{"compound": "V3In", "space_group": "Pm-3n", "system": "lattice parameters set to Ta3In values", "method": "HSE12s", "net magnetization [μ_B/atom]": 1.51}